Within hybrid DFT (HSE06), the Nb$_\text{Hf}$–Al$_\text{Hf}$ center in m-hafnium(IV) oxide (charge +1, spin 1/2, about C1 symmetry, nucleus: O with 3 Hf at 2.03 to 2.16 Å, 2.76 Å from the atom with the most spin) (remark: a lower, rearranged state exists) is found to have a smallest-magnitude principal value of the ¹⁷O hyperfine tensor of -1.29 MHz, a ¹⁷O principal hyperfine coupling constant (middle by magnitude) of -1.63 MHz, a ¹⁷O principal hyperfine coupling constant (largest in magnitude) of -23.1 MHz and a core correction A$_{1c}$ to the ¹⁷O Fermi-contact hyperfine coupling of 5.92 MHz.